Simulation summary

Ru (0001), bare, bis(acetylacetonato)dicarbonylruthenium adsorbed on a full inhibitor layer of bis(dimethylamino)dimethylsilane (bound by SiMe2(NMe2)2 → SiC6H17N2* + ½ H2; 1.9 per nm²), in-plane cell area 1.57 nm², pressure of the gas 10 Pa
functional: transition-state theory on rev-vdW-DF2//r2SCAN+rVV10
remark: not checked against measurements; with estimated vibrations
base-10 logarithm of the equilibrium fractional coverage of the intact adsorbate at 250 °C, without reactions: -9.7

bare Cu(111), reaction Hf(NMe2)4 → Hf(NMe2)3* + NMe2* (Hf(NMe2)4 = tetrakis(dimethylamido)hafnium) at a full inhibitor layer of isopropanol (bound by iPrOH → C3H7O* + ½ H2; 3.4 per nm²), less one molecule per cell,, 1.48 nm² cell, gas at 10 Pa
functional: transition-state theory on optB88-vdW//r2SCAN+rVV10
remark: not checked against measurements; an unconfirmed saddle; the inhibitors move aside, over an unknown barrier; the product can fall back, so it assumes a further step that takes 1 s; with estimated vibrations
log10(r_net / s⁻¹) per site at 150 °C, competing reactions neglected: -22.9
log10(r_net / s⁻¹) per site at 250 °C, competing reactions neglected: -22.1
log10(r_net / s⁻¹) per site at 350 °C, competing reactions neglected: -21.5

a-HfO2 with a surface OH coverage of 6.7 per nm², reaction [C2H4S2]H* + HfCl4 → [C2H4S2]HfCl3* + HCl at a full inhibitor layer of 1,2-ethanedithiol (bound by ethanedithiol + OH* → C2H5S2* + H2O; 3.3 per nm²), less one molecule per cell,, 1.19 nm² periodic slab model
functional: ωB97M-V//r2SCAN+rVV10
remark: not checked against measurements; one patch of a glass that a learned potential made
saddle-point energy relative to the isolated reactants: -0.21 eV
Ea from the adsorbed state: 1.34 eV
E(adsorbed products) − E(separated reactants): -0.66 eV
overall reaction energy, separated reactants to separated products: -0.21 eV

W (110), bare, reaction MoOF4 → MoOF4* (between the inhibitors) at a full inhibitor layer of butanethiol (bound by BuSH → C4H9S* + ½ H2; 6.1 per nm²), less one molecule per cell,, 1.48 nm² periodic slab model
functional: rev-vdW-DF2//r2SCAN+rVV10
remark: not checked against measurements; the reference layer relaxed to a lower form; the top may be a constrained point on the way into the layer
saddle-point energy relative to the isolated reactants: -1.17 eV

silicon (100)-(2×1) surface in which every dimer carries one NH2 group and one hydrogen atom (NH2 always on the same side of the row), reaction N-H* + HfCp(NMe2)3 → N-Hf(C5H5)(NMe2)2* + HNMe2 (HfCp(NMe2)3 = (cyclopentadienyl)tris(dimethylamido)hafnium), 1.18 nm² periodic slab model
functional: ωB97M-V//r2SCAN+rVV10
remark: not checked against measurements
E(adsorbed products) − E(separated reactants): -1.03 eV
overall reaction energy, separated reactants to separated products: -0.77 eV
desorption energy of the gaseous by-product: 0.26 eV

bare TiN(100), reaction MoCl5 → MoCl4* + Cl* at a full inhibitor layer of 1,3-diisopropylimidazol-2-ylidene (bound by IiPr → C9H15N2* + ½ H2; 1.7 per nm²), less one molecule per cell,, 1.78 nm² cell
functional: r2SCAN+rVV10
remark: its electronic state is in doubt
Bader charge of the reacting Ti atom at the transition state: 1.78 e
Bader charge of the reacting Mo atom at the transition state: 1.36 e
Bader charge of the reacting Cl atom at the transition state: -0.70 e

methylated amorphous SiO2 (a model of SiOCH), with 2.8 Si-CH3 and 1.4 OH per nm², bis(hexafluoroacetylacetonato)copper adsorbed, 2.90 nm² cell
functional: r2SCAN+rVV10
remark: one patch of a glass that a learned potential made; the slab may have a lower form
shortest adsorbate–surface O–H distance (O of the adsorbate, H of the surface): 2.10 Å
q_Bader of the adsorbed molecule: -0.05 e

amorphous WO3 with 4.1 OH per nm² (a model of tungsten's native oxide), carrying the product of O-H* + Mo(cht)(CO)3 → O-Mo(CO)3(cht·H)*, reaction Mo(CO)3(cht·H)* + H2 → MoH(CO)3* + cht·H2, in-plane cell area 1.46 nm², pressure of the gas 10 Pa
functional: transition-state theory on optB88-vdW//r2SCAN+rVV10
remark: not checked against measurements; one patch of a glass that a learned potential made; other bonds change too; the precursor's own reaction is doubtful
Arrhenius activation energy for desorption of the gaseous product at 250 °C: 0.90 eV
log10 k in s⁻¹ for the product desorption step at 250 °C: 9.8

a-Al2O3 with a surface OH coverage of 7.2 per nm², reaction O-H* + MoO2Cl2 → O-MoO2Cl* + HCl at a full inhibitor layer of acetylacetone (enol) (bound by Hacac + OH* → C5H7O2* + H2O; 3.6 per nm²), less one molecule per cell,, in-plane cell area 1.11 nm², pressure of the gas 10 Pa
functional: transition-state theory on r2SCAN+rVV10
remark: not checked against measurements; from a constrained structure, not a true saddle; one patch of a glass that a learned potential made; the slab has a lower form; the top may be a constrained point on the way into the layer; with estimated vibrations
log10(r_net / s⁻¹) per site at 250 °C, competing reactions neglected: -0.1
log10(r_net / s⁻¹) per site at 400 °C, competing reactions neglected: -0.3
log10(r_net / s⁻¹) per site at 550 °C, competing reactions neglected: -0.5

Mo (110), bare, MoO2Br2 adsorbed on a full inhibitor layer of butanethiol (bound by BuSH → C4H9S* + ½ H2; 5.9 per nm²), 1.54 nm² periodic slab model
functional: transition-state theory on optB88-vdW//r2SCAN+rVV10
remark: not checked against measurements; it binds more strongly between the inhibitors; rates may be too high at low temperature; the adsorbed precursor is ionized, so this holds only at about one per cell; with estimated vibrations
Arrhenius activation energy of molecular desorption at 400 °C: 0.68 eV
log10 of the first-order rate constant for molecular desorption in s⁻¹ at 250 °C: 10.4
log10 of the first-order rate constant for molecular desorption in s⁻¹ at 400 °C: 11.9
log10 of the first-order rate constant for molecular desorption in s⁻¹ at 550 °C: 12.8

wurtzite CoO(0001) with 5.7 bridging OH per nm² (a model of native cobalt oxide), reaction [C4H9O3P]H* + MoCl5 → [C4H9O3P]MoCl4* + HCl at a full inhibitor layer of butylphosphonic acid (bound by BuPO3H2 → PC4H10O3* + H*; 2.8 per nm²), in-plane cell area 1.40 nm², pressure of the gas 10 Pa
functional: transition-state theory on r2SCAN+rVV10
remark: not checked against measurements; a chelated product may be lower; the separated products may be too high; with estimated vibrations
Arrhenius activation energy for desorption of the gaseous product at 400 °C: 0.45 eV
log10 of the attempt frequency for desorption of the volatile product in s⁻¹ at 400 °C: 15.2
log10 k in s⁻¹ for the product desorption step at 400 °C: 11.8

amorphous Si3N4 film surface with NH2 and NH site densities of 4.3 and 4.3 nm⁻², respectively, reaction N-H* + HfCl4 → N-HfCl3* + HCl at a full inhibitor layer of pinacolborane (bound by HBpin + H* → BC6H12O2* + H2; 1.7 per nm²), in-plane cell area 1.16 nm², pressure of the gas 10 Pa
functional: transition-state theory on optB88-vdW//r2SCAN+rVV10
remark: not checked against measurements; its edge-sharing tetrahedra may be unusually reactive; one patch of a glass that a learned potential made; the separated products may be too high; the slab has a lower form; with estimated vibrations
Arrhenius activation energy for desorption of the gaseous product at 250 °C: 0.60 eV
log10 k in s⁻¹ for the product desorption step at 250 °C: 10.0

OH-terminated 4H-SiC(0001) (one OH per surface Si atom), tetrakis(tert-butoxo)hafnium adsorbed, 1.80 nm² periodic slab model
functional: optB88-vdW//r2SCAN+rVV10
remark: not checked against measurements; on the hexagonally stacked one of this polytype's two terraces
adsorption energy for molecular (undissociated) adsorption, negative if favorable: -1.11 eV

H/Co(0001) (θ = 1 ML, fcc hollows), Mo(CO)6 adsorbed, 0.84 nm² periodic slab model
functional: optB88-vdW//r2SCAN+rVV10
remark: not checked against measurements
adsorption energy for molecular (undissociated) adsorption, negative if favorable: -0.52 eV

clean CoSi2(111) whose top three atomic planes are Si, Co and Si, in that order, MoO2Cl2 adsorbed on a full inhibitor layer of (dimethylamino)trimethylsilane (bound by SiMe3(NMe2) → SiC5H14N* + H*; 2.7 per nm²), in-plane cell area 1.10 nm², pressure of the gas 10 Pa
functional: transition-state theory on optB88-vdW//r2SCAN+rVV10
remark: not checked against measurements; it binds more strongly between the inhibitors; rates may be too high at low temperature; with estimated vibrations
base-10 logarithm of the equilibrium fractional coverage of the intact adsorbate at 400 °C, without reactions: -8.4

H-terminated Si0.5Ge0.5(100)-(2×1) (one H per dimer atom), reaction Si-H* + PH2(tBu) → Si-PH(tBu)* + H2 (PH2(tBu) = (tert-butyl)phosphine), in-plane cell area 1.22 nm², pressure of the gas 10 Pa
functional: transition-state theory on r2SCAN+rVV10
remark: this method missed its lab check on sticking probabilities; one random arrangement of the alloy; with estimated vibrations
log10(r_net / s⁻¹) per site at 150 °C, competing reactions neglected: -17.4
log10(r_net / s⁻¹) per site at 250 °C, competing reactions neglected: -14.1
log10(r_net / s⁻¹) per site at 350 °C, competing reactions neglected: -11.8
log10(r_net / s⁻¹) per site at 450 °C, competing reactions neglected: -10.1

GaN(0001) with θ(OH) = 0.75 and θ(H2O) = 0.25 per top-layer Ga atom, reaction O-H* + MoF6 → O-MoF5* + HF, in-plane cell area 1.05 nm², pressure of the gas 10 Pa
functional: transition-state theory on r2SCAN+rVV10
remark: not checked against measurements; the polar slab has an unscreened field; the slab has a lower form
Arrhenius activation energy for desorption of the gaseous product at 250 °C: 0.93 eV
log10 of the attempt frequency for desorption of the volatile product in s⁻¹ at 250 °C: 17.2
log10 k in s⁻¹ for the product desorption step at 250 °C: 8.2